Calculated properties

orthorhombic CsK₂Au₂ (Cmc2₁, No. 36) by DFT (r2SCAN) → DOS within ~0.2 eV of EF 0.505 states/eV per atom
cubic Laves phase LaRh₂, Au-on-Rh substitution (AuRh), 1 in every 16 substituted by hybrid DFT (HSE06) → substitution energy E_sub 0.18 eV
hexagonal Y₃Ir₂RhZn₃ (P6̄2m, No. 189) by optPBE-vdW → formation energy -0.76 eV atom⁻¹
triclinic La₆CN₂ (P1̄, No. 2) by DFT (PBEsol) → a 3.636 Å, b 7.685 Å, c lattice constant 8.971 Å, ρ_calc 6.287 g/cm³, mean nearest-neighbour (NN) spacing 2.508 Å, minimum interatomic distance 2.496 Å
monoclinic Cs₂Tl₃Cl₅ (C2/m, No. 12) by MACE-MPA-0 (machine-learned potential) → formation energy -1.49 eV atom⁻¹
cubic plutonium monophosphide (PuP) (Fm3̄m, No. 225), S-on-P substitution (SP), 1 in every 16 substituted by DFT (r2SCAN) (remark: doubtful: the cell isn't fully relaxed) → substitution energy E_sub -2.53 eV
orthorhombic TaNiGe (Pnma, No. 62), (001) surface plane, slab thickness = 10.7 Å by hybrid DFT (HSE06) → WF 4.26 eV
tetragonal Pd₄Cu₅ (I4/mmm, No. 139), (110) surface plane, slab thickness = 17.0 Å by r2SCAN+rVV10 → specific surface energy 2.02 J/m²
LaAlGe2, (001) film, about 7 Å thick (on the ordered crystal's own axes) by vdW-DF-C09 → DOS within ~0.2 eV of EF 0.346 states/eV per atom
alpha-RuP4 (P21/c), (010) surface, 11.6 Å film by DFT-LDA → VBM depth below vacuum 5.37 eV
triclinic HgZn₂SeTe₂ (P1, No. 1), neutral interstitial Hg (Hgᵢ), supercell size: 24 atoms by DFT (r2SCAN) → maximum host-atom displacement Δr_max 2.370 Å
monoclinic YSeO₃F (P2₁/c, No. 14), H-on-O substitution (HO) (3-fold site), 1 in every 12 substituted by DFT (r2SCAN) (remark: doubtful) → theoretical largest energy gap near the Fermi level 1.719 eV
rhombohedral TaCoNiSi₃ (R3m, No. 160), In-on-Si substitution (InSi) (next to 3 Co and 1 Ni), 1 in every 12 substituted by DFT (PBEsol) → DOS within ~0.4 eV of EF 0.248 states/eV per atom
hexagonal CuIn (P6/mmm, No. 191), (101̄0) surface plane, slab thickness = 6.1 Å by DFT (r2SCAN) → WF 4.16 eV
monoclinic Mg₂Zn₂STe₃ (Pm, No. 6), P-on-S substitution (PS), 1 in every 4 substituted by DFT (r2SCAN) → substitution energy E_sub 2.55 eV
PdNi4, (100) film, about 7 Å thick ({211} on the underlying cubic axes), with Pt for the outermost Ni by DFT (PBEsol) → WF 5.38 eV
cubic mercury pyroantimonate (Hg₂Sb₂O₇) (Fd3̄m, No. 227), neutral O vacancy (VO) (2-fold site), supercell size: 44 atoms, reference: pure elements by r2SCAN+D3(BJ)-ATM → defect formation enthalpy ΔHf 3.56 eV
trigonal ordered Hf₀.₂Ti₀.₈Te₂ (P3̄m1, No. 164), S-on-Te substitution (STe) (site 5 of 5), 1 in every 30 substituted by r2SCAN+D3(BJ) → substitution energy E_sub -0.98 eV
tetragonal NdZnAsO (P4/nmm, No. 129) by DFT (r2SCAN) → largest local spin magnetic moment μ_spin 2.900 μ_B, DOS within ~0.2 eV of EF 1.343 states/eV per atom, DOS spin polarization near EF 90.13 %
trigonal KAgRuCl₆ (P312, No. 149) by PBEsol+DMFT → largest local d moment surviving at long times in the paramagnet 1.759 μ_B, largest instantaneous d-electron local moment 2.132 μ_B
monoclinic BaAgVTe₃ (P2₁/m, No. 11), (100) surface plane, slab thickness = 7.8 Å by DFT (PBEsol) → specific surface energy 0.50 J/m²
monoclinic Sr₅Ca₂ (C2/c, No. 15), (001) surface plane, slab thickness = 5.3 Å by DFT (PBEsol) → DOS within ~0.2 eV of EF 1.235 states/eV per atom
monoclinic TiNb₁₀ (C2/m, No. 12), Ta-on-Nb substitution (TaNb) (site 1 of 5), 1 in every 30 substituted by HSEsol → DOS within ~0.4 eV of EF 1.200 states/eV per atom
hexagonal LaRhGe (P6₃/mmc, No. 194), (112̄0) surface plane, slab thickness = 8.5 Å by HSEsol (remark: doubtful: it includes the strain energy of another functional's geometry) → specific surface energy 1.31 J/m²